Computed values

| Formula | Symmetry | System | Theory | Result |
|---|---|---|---|---|
| tetragonal C4Nb4Ti | No. 87 | - | PET-MAD-S 1.6 (machine-learned potential) | polycrystalline shear modulus in the Voigt-Reuss-Hill approximation 139.5 GPa; Young's modulus (Voigt–Reuss–Hill average) 343.7 GPa; C11 398.0 GPa; C12 115.0 GPa; C13 101.3 GPa; C33 501.4 GPa |
| tetragonal Li3O4V | No. 139 | - | PET-OMat-S (machine-learned potential) | polycrystalline shear modulus in the Voigt-Reuss-Hill approximation 76.98 GPa; Young's modulus (Voigt–Reuss–Hill average) 180.1 GPa; C11 275.8 GPa; C12 90.84 GPa; C13 53.55 GPa; C33 70.37 GPa |
| rhombohedral Ba2PdS | No. 166 | in the Ba2PdSe lattice | DFT (PBEsol) | polycrystalline shear modulus in the Voigt-Reuss-Hill approximation 18.02 GPa; Young's modulus (Voigt–Reuss–Hill average) 45.20 GPa; C11 52.80 GPa; C12 16.78 GPa; C13 20.96 GPa |
| Hf4Mn | I4/m | on the lattice of Ta4Mn | MACE-MPA-0 (machine-learned potential) | polycrystalline shear modulus in the Voigt-Reuss-Hill approximation 35.15 GPa; Young's modulus (Voigt–Reuss–Hill average) 99.56 GPa; C11 260.0 GPa; C12 162.2 GPa; C13 166.5 GPa; C33 278.3 GPa |
| trigonal Mn2SeTe | No. 156 | in the Cd2SeTe lattice | MACE-MPA-0 (machine-learned potential) | polycrystalline shear modulus in the Voigt-Reuss-Hill approximation 16.29 GPa; Young's modulus (Voigt–Reuss–Hill average) 41.83 GPa; C11 51.23 GPa; C12 20.57 GPa; C13 20.33 GPa; C33 67.17 GPa |
| trigonal C4Mo2NbSi | No. 156 | P3m1-ordered, unlike-pair fraction 30% | PET-OMat-S (machine-learned potential) | polycrystalline shear modulus in the Voigt-Reuss-Hill approximation 47.01 GPa; Young's modulus (Voigt–Reuss–Hill average) 130.7 GPa; C11 261.5 GPa; C12 133.9 GPa; C13 163.3 GPa; C33 379.7 GPa |
| ZrTiPd2Si2 | I-4 | - | PET-OMat-S (machine-learned potential) | polycrystalline shear modulus in the Voigt-Reuss-Hill approximation 24.97 GPa; Young's modulus (Voigt–Reuss–Hill average) 70.13 GPa; highest Γ-point phonon frequency of the simulation cell 293.4 cm-1; energy relative to the P-4m2 ordering with 100% unlike pairs 420.3 meV per atom; Poisson's ratio (Voigt–Reuss–Hill average) 0.404; longitudinal wave velocity of the polycrystalline aggregate 5.040 km s⁻¹ |
| orthorhombic AuBaScTe3 | No. 63 | - | PET-OMat-S+D3(BJ) (machine-learned potential) | polycrystalline shear modulus in the Voigt-Reuss-Hill approximation 16.32 GPa; Young's modulus (Voigt–Reuss–Hill average) 43.39 GPa; Poisson's ratio (Voigt–Reuss–Hill average) 0.329; longitudinal wave velocity of the polycrystalline aggregate 2.986 km s⁻¹; transverse sound velocity v_t of the polycrystalline aggregate 1.507 km s⁻¹; Debye temperature from elastic wave velocities 163.1 K |
| orthorhombic CoMn5 | No. 65 | - | MEAM (force field) | polycrystalline shear modulus in the Voigt-Reuss-Hill approximation 43.69 GPa; Young's modulus (Voigt–Reuss–Hill average) 119.3 GPa; Poisson's ratio (Voigt–Reuss–Hill average) 0.366; longitudinal wave velocity of the polycrystalline aggregate 5.203 km s⁻¹; transverse sound velocity v_t of the polycrystalline aggregate 2.393 km s⁻¹; Debye temperature from elastic wave velocities 349.6 K |
| tetragonal Cl5Cs2Ni | No. 123 | - | DFT (PBEsol) | polycrystalline shear modulus in the Voigt-Reuss-Hill approximation 9.43 GPa; Young's modulus (Voigt–Reuss–Hill average) 23.09 GPa; highest Γ-point phonon frequency of the simulation cell 352.0 cm-1; maximum site-projected spin moment 0.366 μB; Poisson's ratio (Voigt–Reuss–Hill average) 0.225; longitudinal wave velocity of the polycrystalline aggregate 2.807 km s⁻¹ |
| cubic Ba3OSi | No. 221 | - | DFT (r2SCAN) | polycrystalline shear modulus in the Voigt-Reuss-Hill approximation 27.53 GPa; Young's modulus (Voigt–Reuss–Hill average) 68.14 GPa; C11 84.81 GPa; C12 22.49 GPa; C44 25.35 GPa; Poisson's ratio (Voigt–Reuss–Hill average) 0.237 |
| monoclinic HNaSe | No. 11 | - | BEEF-vdW | polycrystalline shear modulus in the Voigt-Reuss-Hill approximation 8.38 GPa; Young's modulus (Voigt–Reuss–Hill average) 21.83 GPa; Poisson's ratio (Voigt–Reuss–Hill average) 0.303; longitudinal wave velocity of the polycrystalline aggregate 3.237 km s⁻¹; transverse sound velocity v_t of the polycrystalline aggregate 1.722 km s⁻¹ |
| CsSc5S8 | C2/m | - | MACE-MPA-0 (machine-learned potential) | polycrystalline shear modulus in the Voigt-Reuss-Hill approximation 27.51 GPa; Young's modulus (Voigt–Reuss–Hill average) 68.44 GPa; Poisson's ratio (Voigt–Reuss–Hill average) 0.244; longitudinal wave velocity of the polycrystalline aggregate 5.107 km s⁻¹; transverse sound velocity v_t of the polycrystalline aggregate 2.972 km s⁻¹; Debye temperature from elastic wave velocities 343.2 K |
| tetragonal Na4O5Se | No. 79 | - | DFT (PBEsol) | polycrystalline shear modulus in the Voigt-Reuss-Hill approximation 26.68 GPa; Young's modulus (Voigt–Reuss–Hill average) 65.59 GPa; C11 55.24 GPa; C12 27.44 GPa; C13 32.95 GPa |
| Pd5Pt | P-62m | - | MACE-MPA-0 (machine-learned potential) | polycrystalline shear modulus in the Voigt-Reuss-Hill approximation 47.32 GPa; Young's modulus (Voigt–Reuss–Hill average) 129.1 GPa; C11 224.8 GPa; C12 142.1 GPa; C13 103.6 GPa; C33 272.5 GPa |
| hexagonal HI2Lu | No. 194 | - | PET-OMat-S+D3(BJ) (machine-learned potential) | polycrystalline shear modulus in the Voigt-Reuss-Hill approximation 17.05 GPa; Young's modulus (Voigt–Reuss–Hill average) 43.73 GPa; C11 95.30 GPa; C12 27.96 GPa; C13 11.44 GPa; C33 40.75 GPa |
| CdTaNi2 | P4/mmm | - | PET-OMat-S (machine-learned potential) | polycrystalline shear modulus in the Voigt-Reuss-Hill approximation 49.79 GPa; Young's modulus (Voigt–Reuss–Hill average) 132.5 GPa; C11 180.5 GPa; C12 136.9 GPa; C13 89.05 GPa; C33 189.6 GPa |
| rhombohedral C3Hf2N4Zr5 | No. 160 | - | PET-OMat-S (machine-learned potential) | polycrystalline shear modulus in the Voigt-Reuss-Hill approximation 149.8 GPa; Young's modulus (Voigt–Reuss–Hill average) 370.1 GPa; C11 431.6 GPa; C12 130.3 GPa; C13 142.0 GPa; C33 406.7 GPa |
| Nb4TaC4 | I4/m | - | MACE-MPA-0 (machine-learned potential) | polycrystalline shear modulus in the Voigt-Reuss-Hill approximation 142.1 GPa; Young's modulus (Voigt–Reuss–Hill average) 362.0 GPa; C11 467.5 GPa; C12 155.8 GPa; C13 150.9 GPa; C33 557.0 GPa |
| Zr3Ru3Si2Ge | P-62c | - | PET-OMAD-S (machine-learned potential) | polycrystalline shear modulus in the Voigt-Reuss-Hill approximation 88.61 GPa; Young's modulus (Voigt–Reuss–Hill average) 229.0 GPa; highest Γ-point phonon frequency of the simulation cell 413.5 cm-1; energy relative to the P-62m ordering with 50% unlike pairs -47.73 meV per atom; Poisson's ratio (Voigt–Reuss–Hill average) 0.292; longitudinal wave velocity of the polycrystalline aggregate 6.043 km s⁻¹ |
| trigonal Al3As2B3P4 | No. 156 | - | PET-OMAD-S (machine-learned potential) | polycrystalline shear modulus in the Voigt-Reuss-Hill approximation 55.01 GPa; Young's modulus (Voigt–Reuss–Hill average) 139.3 GPa; C11 163.1 GPa; C12 54.97 GPa; C13 57.67 GPa; C33 241.9 GPa |
| monoclinic CoFe3 | No. 10 | - | PET-OMat-S (machine-learned potential) | polycrystalline shear modulus in the Voigt-Reuss-Hill approximation 87.38 GPa; Young's modulus (Voigt–Reuss–Hill average) 222.1 GPa; Poisson's ratio (Voigt–Reuss–Hill average) 0.271; longitudinal wave velocity of the polycrystalline aggregate 5.834 km s⁻¹; transverse sound velocity v_t of the polycrystalline aggregate 3.270 km s⁻¹; Debye temperature from elastic wave velocities 480.0 K |
| trigonal AlAs3Ga5P3 | No. 156 | - | PET-OMAD-S (machine-learned potential) | polycrystalline shear modulus in the Voigt-Reuss-Hill approximation 40.40 GPa; Young's modulus (Voigt–Reuss–Hill average) 102.1 GPa; C11 134.4 GPa; C12 46.13 GPa; C13 35.71 GPa; C33 142.6 GPa |
| orthorhombic AlCd2NS2 | No. 36 | - | PET-MAD-S 1.6 (machine-learned potential) | polycrystalline shear modulus in the Voigt-Reuss-Hill approximation 31.86 GPa; Young's modulus (Voigt–Reuss–Hill average) 85.69 GPa; Poisson's ratio (Voigt–Reuss–Hill average) 0.345; longitudinal wave velocity of the polycrystalline aggregate 5.296 km s⁻¹; transverse sound velocity v_t of the polycrystalline aggregate 2.578 km s⁻¹; Debye temperature from elastic wave velocities 322.9 K |
| rhombohedral FeK2O6Se2 | No. 166 | - | MACE-MPA-0 (machine-learned potential) | polycrystalline shear modulus in the Voigt-Reuss-Hill approximation 15.83 GPa; Young's modulus (Voigt–Reuss–Hill average) 42.93 GPa; C11 94.48 GPa; C12 51.15 GPa; C13 22.33 GPa; C33 77.57 GPa |
| tetragonal CdMgS2 | No. 115 | - | SevenNet-0 (machine-learned potential) | polycrystalline shear modulus in the Voigt-Reuss-Hill approximation 18.40 GPa; Young's modulus (Voigt–Reuss–Hill average) 49.56 GPa; C11 84.27 GPa; C12 30.89 GPa; C13 46.95 GPa; C33 67.39 GPa |
| tetragonal MnNb4 | No. 87 | - | PET-OMat-S (machine-learned potential) | polycrystalline shear modulus in the Voigt-Reuss-Hill approximation 28.01 GPa; Young's modulus (Voigt–Reuss–Hill average) 79.84 GPa; C11 222.3 GPa; C12 166.0 GPa; C13 139.9 GPa; C33 269.4 GPa |
| RuRh2Al3 | P4/mmm | - | MACE-MPA-0 (machine-learned potential) | polycrystalline shear modulus in the Voigt-Reuss-Hill approximation 125.2 GPa; Young's modulus (Voigt–Reuss–Hill average) 311.4 GPa; C11 370.6 GPa; C12 120.5 GPa; C13 112.7 GPa; C33 384.6 GPa |
| CrCo5 | P4/mmm | - | MACE-MPA-0 (machine-learned potential) | polycrystalline shear modulus in the Voigt-Reuss-Hill approximation 102.2 GPa; Young's modulus (Voigt–Reuss–Hill average) 263.9 GPa; relative energy vs. the Cmmm polymorph -0.03 meV per atom; Poisson's ratio (Voigt–Reuss–Hill average) 0.292; longitudinal wave velocity of the polycrystalline aggregate 6.262 km s⁻¹; transverse sound velocity v_t of the polycrystalline aggregate 3.396 km s⁻¹ |
| tetragonal CdPb4Se5 | No. 139 | in the CdSn4Se5 lattice | DFT (PBEsol) | polycrystalline shear modulus in the Voigt-Reuss-Hill approximation 30.38 GPa; Young's modulus (Voigt–Reuss–Hill average) 79.87 GPa; C11 112.3 GPa; C12 79.45 GPa; C13 21.90 GPa; C33 175.0 GPa |
| trigonal Al3Ca3Ge2NbO14 | No. 150 | in the Ca3Al3Si2NbO14 lattice | DFT (PBEsol) | polycrystalline shear modulus in the Voigt-Reuss-Hill approximation 36.99 GPa; Young's modulus (Voigt–Reuss–Hill average) 100.8 GPa; C11 151.4 GPa; C12 98.44 GPa; C13 91.23 GPa |
| orthorhombic CdPbSn2Te4 | No. 65 | - | N12 | polycrystalline shear modulus in the Voigt-Reuss-Hill approximation 20.03 GPa; Young's modulus (Voigt–Reuss–Hill average) 51.96 GPa; Poisson's ratio (Voigt–Reuss–Hill average) 0.297; longitudinal wave velocity of the polycrystalline aggregate 3.114 km s⁻¹; transverse sound velocity v_t of the polycrystalline aggregate 1.674 km s⁻¹; Debye temperature from elastic wave velocities 177.2 K |